Within GGA-PBEsol, Fe3Si in Fm-3m (at 5 GPa) is found to have a magnetic moment of 1.14 μ_B/atom. Measurements on Fe3Si (D0_3, Fm-3m) at ambient pressure find a saturation moment per atom of 1.27 μB (6.5 K, bulk, prepared at 800 C).

LiFeP2O7 in No. 4 (spins ferromagnetic) was studied in r²SCAN, where its magnetic moment equals 0.45 μ_B/atom.

VNb2TaO8 (vanadium niobium tantalum oxide) in No. 10 was studied in DFT-LDA, where its magnetic moment equals 0.20 μ_B/atom.

Ba3CoNbO7 in Aea2 was studied in r²SCAN, where its magnetic moment equals 0.00 μ_B/atom.